Simulation summary

PBEsol predicts that Fe (Im3̄m) (in tension along [110], other stresses relaxed) (remark: past the first instability in PBEsol) has an interatomic distance for the most elongated Fe–Fe neighbor pair under 30% tensile strain of 2.863 Å, an interatomic distance for the most elongated Fe–Fe neighbor pair under 32.5% tensile strain of 2.905 Å, an interatomic distance for the most elongated Fe–Fe neighbor pair under 35% tensile strain of 2.947 Å, an interatomic distance for the most elongated Fe–Fe neighbor pair under 37.5% tensile strain of 2.990 Å and an interatomic distance for the most elongated Fe–Fe neighbor pair under 40% tensile strain of 3.034 Å.